Task: estimate the r2SCAN meta-GGA result for neutral Pt on the Ru site (next to 3 Rh and 9 Ru) in Ru3RhPt2 (space group P3m1, trigonal) (54-atom supercell, elemental reference states).
Answer: formation energy 0.13 eV

Task: estimate the r2SCAN meta-GGA result for neutral H at an interstitial site in MgMnAu14 (space group P4/mmm, tetragonal) (32-atom supercell, elemental reference states).
Answer: formation energy 1.10 eV

Task: estimate the SOGGA11 result for a neutral Rb vacancy in Rb2CN2 (space group C2/m) (35-atom cell, from the pure elements) (remark: doubtful: it includes the strain energy of another functional's geometry).
Answer: formation energy 0.71 eV

Task: estimate the SevenNet-l3i5+D3(BJ) (machine-learned potential) result for a neutral Ag vacancy (site 2 of 2) in CsRbAg2HfSe4 (space group P2) (36-atom cell, from the pure elements).
Answer: formation energy 0.72 eV